Calculated properties

Formula, System, Functional, Remark, Result
OH-terminated amorphous HfO₂ (6.7 OH nm⁻²), "reaction MoOCl4 → MoOCl3* + Cl*, 1.19 nm² cell", ωB97M-V//r2SCAN+rVV10, "r2SCAN+rVV10 missed its lab check on barriers; a lower path may exist; a proton moves first, over the path's highest saddle; one patch of a glass that a learned potential made; other bonds change too", "transition-state energy (relative to the separated reactants, after a proton's move) -1.79 eV"
NH-terminated TiN(111) (a full NH monolayer on the sites of the next N layer), "reaction Mo(CO)6 → Mo(CO)5* + CO, 0.93 nm² cell, gas at 10 Pa", transition-state theory on optB88-vdW//r2SCAN+rVV10, r2SCAN+rVV10 missed its lab check on sticking probabilities; a lower path may exist, "Arrhenius Ea of the reaction from the adsorbed state at 250 °C 1.21 eV; common logarithm of the forward reaction rate coefficient (per second, from the adsorbed state) at 250 °C 1.9; log10 of the reverse rate constant in s⁻¹ at 250 °C 7.6; decadic logarithm of the reaction probability per incident molecule at 250 °C -10.2"
bare tungsten(110), "H2O adsorbed on a full inhibitor layer of isopropanol (bound by iPrOH → C3H7O* + ½ H2; 4.0 per nm²), 1.48 nm² cell", RPBE//r2SCAN+rVV10, r2SCAN+rVV10 missed its lab check on layers' densities and losses; includes a rearrangement of the surface, E_ads of the molecule (negative = bound) 0.13 eV
bare Cu(111), "reaction HfCp2Me2 → HfC11H13* + CH3* (HfCp2Me2 = bis(cyclopentadienyl)dimethylhafnium) at a full inhibitor layer of pyridine (bound by pyridine → C5H4N* + ½ H2; 4.7 per nm²), less one molecule per cell,, 1.48 nm² cell", rev-vdW-DF2//r2SCAN+rVV10, "not checked against measurements; a surface atom is drawn up, over an unknown barrier; from a constrained structure, not a true saddle", "apparent activation energy relative to the separated reactants 3.24 eV; Ea from the adsorbed state 3.84 eV; ΔETS = ETS(with inhibitor) − ETS(without inhibitor), best site on each surface 3.18 eV"
bare ruthenium(10-10), "reaction Hf(NMe2)4 → C8H23HfN4* + H* (by C-H scission; Hf(NMe2)4 = tetrakis(dimethylamido)hafnium), 0.92 nm² cell, gas at 10 Pa", transition-state theory on optB88-vdW//r2SCAN+rVV10, r2SCAN+rVV10 missed its lab check on sticking probabilities; crowded by its periodic images; its electronic state is in doubt; r2SCAN+rVV10's magnetism here may be an artefact, "log10 of the net rate per site in s⁻¹ at 150 °C, ignoring competing reactions 4.1; log10 of the net rate per site in s⁻¹ at 250 °C, ignoring competing reactions 4.1; log10 of the net rate per site in s⁻¹ at 350 °C, ignoring competing reactions 4.0; log10 of the net rate per site in s⁻¹ at 450 °C, ignoring competing reactions 4.0"
amorphous Al2O3 with 7.2 OH per nm², "reaction [C8H18O3P]H* + MoCl5 → [C8H18O3P]MoCl4* + HCl at a full inhibitor layer of octylphosphonic acid (bound by OctPO3H2 → OctPO3H2*; 4.5 per nm²), 1.11 nm² cell, gas at 10 Pa", transition-state theory on rev-vdW-DF2//r2SCAN+rVV10, "not checked against measurements; from a constrained structure, not a true saddle; one patch of a glass that a learned potential made; the reference layer relaxed to a lower form; the slab has a lower form; with estimated vibrations", "Arrhenius Ea of the reaction from the adsorbed state at 400 °C 2.70 eV; common logarithm of the forward reaction rate coefficient (per second, from the adsorbed state) at 400 °C -9.9; decadic logarithm of the reaction probability per incident molecule at 400 °C -24.8"
"Si₀.₅Ge₀.₅(100) with OH on the Si end and H on the Ge end of each dimer, placed on alternate sides of the row", "reaction O-[C3H9Si]* + MoO2Cl2 → O-MoOCl2(O[C3H9Si])* at a full inhibitor layer of (dimethylamino)trimethylsilane (bound by SiMe3(NMe2) + H* → SiC3H9* + C2H7N; 3.3 per nm²), less one molecule per cell,, 1.22 nm² cell", optB88-vdW//r2SCAN+rVV10, not checked against measurements; one random arrangement of the alloy, apparent activation energy relative to the separated reactants 0.80 eV; Ea from the adsorbed state 1.68 eV; ΔEr for forming the adsorbed products from the non-interacting reactants -0.43 eV
amorphous Si₃N₄ surface with 4.3 NH₂ nm⁻² and 4.3 NH nm⁻², "reaction N-H* + Ru(EtCp)2 → N-Ru(EtCp)* + EtCpH (Ru(EtCp)2 = bis(ethylcyclopentadienyl)ruthenium) at a full inhibitor layer of 1,2-ethanedithiol (bound by ethanedithiol + NH2* → C2H5S2* + NH3; 3.4 per nm²), 1.16 nm² cell", rev-vdW-DF2//r2SCAN+rVV10, not checked against measurements; an unconfirmed saddle; its edge-sharing tetrahedra may be unusually reactive; one patch of a glass that a learned potential made; the reference layer relaxed to a lower form; the slab has a lower form, "apparent activation energy relative to the separated reactants 2.63 eV; ΔETS = ETS(with inhibitor) − ETS(without inhibitor), best site on each surface 1.01 eV"
bare Co(0001), "reaction CoCp(CO)2 → Co(C5H5)(CO)* + CO* (CoCp(CO)2 = dicarbonyl(cyclopentadienyl)cobalt) at a full inhibitor layer of (dimethylamino)trimethylsilane (bound by SiMe3(NMe2) → SiC5H14N* + ½ H2; 2.0 per nm²), 1.47 nm² cell", r2SCAN+rVV10, not checked against measurements, ΔEr for forming the adsorbed products from the non-interacting reactants -1.89 eV
a-MoO₃ surface (4.1 OH nm⁻²) representing the native oxide of molybdenum, "reaction C4H12NSi* + H2 → C4H13NSi + H* at a full inhibitor layer of bis(dimethylamino)dimethylsilane (bound by SiMe2(NMe2)2 + H* → SiC4H12N* + C2H7N; 2.0 per nm²), 1.46 nm² cell, gas at 10 Pa", transition-state theory on rev-vdW-DF2//r2SCAN+rVV10, "r2SCAN+rVV10 missed its lab check on layers' densities and losses; from a constrained structure, not a true saddle; one patch of a glass that a learned potential made; with estimated vibrations", "Arrhenius Ea of the reaction from the adsorbed state at 250 °C 1.76 eV; common logarithm of the forward reaction rate coefficient (per second, from the adsorbed state) at 250 °C -4.8; decadic logarithm of the reaction probability per incident molecule at 250 °C -17.6"
a-WO₃ with 4.1 OH/nm² (W native oxide model), "reaction C6H11O* + H* → C6H12O at a full inhibitor layer of 3-hexyne (bound by hexyne + H* → C6H11*; 2.7 per nm²), 1.46 nm² cell", transition-state theory on optB88-vdW//r2SCAN+rVV10, r2SCAN+rVV10 missed its lab check on layers' densities and losses; one patch of a glass that a learned potential made, Arrhenius activation energy of the forward reaction at 250 °C 1.64 eV; log10[k₊ (s⁻¹)] for the forward reaction at 250 °C -3.2; log10 of the reverse rate constant in s⁻¹ at 250 °C 1.5; Arrhenius activation energy for desorption of the gaseous product at 250 °C 1.63 eV; log10 of the desorption rate constant of the gaseous product in s⁻¹ at 250 °C 3.6
"amorphous Ta2O5 with 4.7 OH per nm², carrying the product of O-H* + MoOF4 → O-MoOF3* + HF", "H2 adsorbed, 1.27 nm² cell, gas at 10 Pa", transition-state theory on rev-vdW-DF2//r2SCAN+rVV10, not checked against measurements; one patch of a glass that a learned potential made; the precursor's own reaction is doubtful; the slab has a lower form, "log10(equilibrium coverage) of the molecularly adsorbed species at 250 °C, as a fraction of sites and with reactions neglected -7.1"